Simulation summary

DFT-PBEsol predicts that MgIn (R-3m) has a single-crystal elastic constant C33 of 74.99 GPa, a single-crystal elastic constant C44 of 27.53 GPa, a νH of 0.315, a longitudinal wave speed cL in a polycrystal of 3.772 km/s, a speed of sound (shear waves, polycrystal) of 1.959 km/s and a Debye temperature ΘD from the average sound velocity of 229.7 K.
DFT-PBEsol predicts that ScBiGa2O6 (R3) has a single-crystal elastic constant C33 of 204.0 GPa, a single-crystal elastic constant C44 of 59.34 GPa, a highest Γ-point phonon frequency of the simulation cell of 648.6 cm⁻¹, a νH of 0.313, a longitudinal wave speed cL in a polycrystal of 5.798 km/s and a speed of sound (shear waves, polycrystal) of 3.024 km/s.
DFT-PBEsol predicts that RuNiAl2 (P4/mmm) has a single-crystal elastic constant C33 of 335.9 GPa and a single-crystal elastic constant C44 of 116.2 GPa.
DFT-PBE predicts that ScAlO3 (R3c) has a single-crystal elastic constant C33 of 245.9 GPa, a single-crystal elastic constant C44 of 96.08 GPa, a highest Γ-point phonon frequency of the simulation cell of 679.6 cm⁻¹, a νH of 0.267, a longitudinal wave speed cL in a polycrystal of 8.836 km/s and a speed of sound (shear waves, polycrystal) of 4.982 km/s. Experimentally, ScAlO3 (Pnma) has a longitudinal speed of sound of 9.25 km/s (polycrystal, bulk density 4.15 g/cm3). Experimentally, ScAlO3 (perovskite, Pnma) has a transverse speed of sound of 5.72 km/s (isotropic aggregate value).
r²SCAN+D4 gives ordered GaTe0.5Se0.5 (P-6m2) a single-crystal elastic constant C33 of 29.15 GPa and a single-crystal elastic constant C44 of 7.87 GPa.
DFT-PBEsol predicts that ordered CdSe0.375S0.125Te0.5 (P3m1) has a single-crystal elastic constant C33 of 80.13 GPa, a single-crystal elastic constant C44 of 11.30 GPa, a highest Γ-point phonon frequency of the simulation cell of 276.6 cm⁻¹, a νH of 0.383, a longitudinal wave speed cL in a polycrystal of 3.425 km/s and a speed of sound (shear waves, polycrystal) of 1.492 km/s.
DFT-PBEsol gives TaMo3N4 (P-6m2) a single-crystal elastic constant C33 of 799.8 GPa, a single-crystal elastic constant C44 of 256.9 GPa and a νH of 0.235.
DFT-PBE predicts that TaSiC2 (P6_3mc) has a single-crystal elastic constant C33 of 339.6 GPa and a single-crystal elastic constant C44 of 72.00 GPa.
DFT-PBE gives LiAlS2 (I-42d) a single-crystal elastic constant C33 of 63.29 GPa, a single-crystal elastic constant C44 of 34.63 GPa, a highest Γ-point phonon frequency of the simulation cell of 427.1 cm⁻¹, a νH of 0.292, a longitudinal wave speed cL in a polycrystal of 6.175 km/s and a speed of sound (shear waves, polycrystal) of 3.345 km/s.
DFT-PBEsol predicts that Ge7C (P3m1) has a single-crystal elastic constant C33 of 197.9 GPa, a single-crystal elastic constant C44 of 42.62 GPa, a νH of 0.252, a hardness (Vickers, empirical estimate) of 7.173 GPa, a longitudinal wave speed cL in a polycrystal of 5.165 km/s and a speed of sound (shear waves, polycrystal) of 2.974 km/s.
DFT-PBEsol gives WMoN2 (P3m1) a single-crystal elastic constant C33 of 678.1 GPa and a single-crystal elastic constant C44 of 49.92 GPa.
DFT-PBE predicts that Sc3CuS3Se2 (P-62m) has a single-crystal elastic constant C33 of 55.29 GPa, a single-crystal elastic constant C44 of 0.35 GPa and a νH of 0.462.